{"formula": "hexagonal SnTi2", "sg": "P63/mmc, #194", "xc": "r2SCAN", "a-axis lattice constant [angstrom]": 4.731, "lattice constant c [angstrom]": 5.617, "measured": "a = 4.653, c = 5.7 Å (Ni2In type)"}